- Bi2Pd3Sr2 (space group C2/m, #12): r2SCAN+rVV10 shear modulus 19.9 GPa, Young's modulus 54.3 GPa, Poisson ratio 0.36, density 8.85 g/cm³, hydrostatic bulk modulus 66.5 GPa, universal anisotropy index 0.78
- Y2PtIn3 (space group Pmm2): r2SCAN density 8.28 g/cm³
- CaC (space group C2/m, #12): r2SCAN+rVV10 elastic constant (C46) -1.8 GPa
- ordered Rb0.5Na0.5SH (space group I4/m, #87): r2SCAN distance to the next valence band 0.18 eV